compound	space group	case	theory	remark	true interstitial energy above the ground-state configuration on a host lattice site [eV]
MoP (molybdenum phosphide)	P-6m2	diffusion of interstitial W	r2SCAN	not checked against measurements	0.18
RuSi (ruthenium monosilicide)	Pm-3m	diffusion of interstitial Ta	optB86b-vdW on r2SCAN geometries	not checked against measurements	1.96